DFT results

GGA-PBEsol predicts that Pd3AgCu2 [#123] has a density of states within about 0.4 eV of the Fermi level of 1.054 states/eV per atom.

r²SCAN+SOC predicts that an In dopant on an Al site in Sc2Pd3Al [#164] (substituted fraction x = 1/8) has a density of states within about 0.4 eV of the Fermi level of 0.527 states/eV per atom.

r²SCAN predicts that Ni7PdPt8 [#139] (dopant pair: middle) has a density of states within about 0.4 eV of the Fermi level of 1.049 states/eV per atom, a spin polarisation near the Fermi level of -53.60 %, a net spin moment of the cell of 19.56 μB, a largest spin moment on one atom of 1.000 μB and an interaction energy of the pair (negative for attraction) of 0.007 eV.

r²SCAN+D3(BJ) predicts that a neutral Nb vacancy defect (4-fold site) in Nb5S2 [#2] (28-atom supercell) has a density of states within about 0.4 eV of the Fermi level of 0.666 states/eV per atom.

HISS predicts that Ag4CuIn3 [P3m1] has a density of states within about 0.4 eV of the Fermi level of 0.238 states/eV per atom.

GGA-PBEsol gives a Cd dopant on a Pd site (site 2 of 3) in PtPd5 [#187] (substituted fraction x = 1/45) a density of states within about 0.4 eV of the Fermi level of 1.760 states/eV per atom.

GGA-PBEsol gives Fe6GaGe [#187] a density of states within about 0.4 eV of the Fermi level of 0.799 states/eV per atom, a spin polarisation near the Fermi level of -11.01 % and a largest spin moment on one atom of 2.154 μB.

GGA-PBEsol gives a neutral Cu vacancy defect (site 3 of 3) in MgCu9Sn2 [#12] (36-atom supercell) a density of states within about 0.4 eV of the Fermi level of 0.355 states/eV per atom.

r²SCAN+SOC gives a neutral Ba vacancy in Ba2GaAl4Si3 [P-4m2] (30-atom cell) a density of states within about 0.4 eV of the Fermi level of 0.271 states/eV per atom.

LDA gives hexagonal Mn3Ge a density of states within about 0.4 eV of the Fermi level of 1.465 states/eV per atom, a spin polarisation near the Fermi level of -7.52 % and a largest spin moment on one atom of 2.193 μB. As measured, it has an ordered moment of 2 μB (hexagonal, for Mn, neutron diffraction).

GGA-PBEsol predicts that a neutral Ta vacancy defect (3-fold site) in TaNbC2 [#157] (36-atom supercell) has a density of states within about 0.4 eV of the Fermi level of 0.431 states/eV per atom.

GGA-PBEsol predicts that NaCl-type yttrium monotelluride has a density of states within about 0.4 eV of the Fermi level of 0.536 states/eV per atom.

r²SCAN+SOC gives Ba2Ag4Ga3Al [#21] a density of states within about 0.4 eV of the Fermi level of 0.562 states/eV per atom.

HISS predicts that Ta3Ti3In2 [#107] has a density of states within about 0.4 eV of the Fermi level of 0.605 states/eV per atom and an energy of mixing from Ti3In and Ta3In in the P4/mmm structure of 106.5 meV/atom.

HSE06 gives an Al dopant on a Sn site (next to 6 In and 6 Sn) in In7Sn5 [#25] (x_Al = 10%) (remark: doubtful) a density of states within about 0.4 eV of the Fermi level of 0.378 states/eV per atom.

GAM predicts that a neutral Sn vacancy defect (10-fold site) in Y3NiSn5 [#157] (27-atom supercell) has a density of states within about 0.4 eV of the Fermi level of 0.613 states/eV per atom.

GGA-PBEsol predicts that a Pb dopant on an Au site in Ca2AuAg [#225] (substituted fraction x = 1/8) has a density of states within about 0.4 eV of the Fermi level of 0.576 states/eV per atom.

GGA-PBEsol gives a Zr dopant on a Ta site (site 1 of 3) in Ta3Nb2C2N3 [#156] (substituted fraction x = 1/12) a density of states within about 0.4 eV of the Fermi level of 0.454 states/eV per atom.

LDA predicts that Au2Al [#62] has a density of states within about 0.4 eV of the Fermi level of 0.223 states/eV per atom.

r²SCAN gives a Cd dopant on an In site in MgInVO4 [#74] (substituted fraction x = 1/4) a density of states within about 0.4 eV of the Fermi level of 0.184 states/eV per atom, a spin polarisation near the Fermi level of 100 %, a net spin moment of the cell of 6.998 μB and a largest spin moment on one atom of 1.648 μB.

WC gives Pt8AgAu [P2/m] a density of states within about 0.4 eV of the Fermi level of 1.239 states/eV per atom and an energy of mixing from Pt4Ag and Pt4Au in the R-3m structure of -5.202 meV/atom.

HSE06 gives a Ge dopant on a Mo site in cubic perovskite BaMoO3 [#221] (x_Ge = 25%) a density of states within about 0.4 eV of the Fermi level of 0.157 states/eV per atom.

r²SCAN gives a Pb dopant on a Ta site in TaW [#129] (substituted fraction x = 1/16) a density of states within about 0.4 eV of the Fermi level of 0.669 states/eV per atom.

HSE06 gives Y3Zr2N4 [#164] a density of states within about 0.4 eV of the Fermi level of 0.317 states/eV per atom.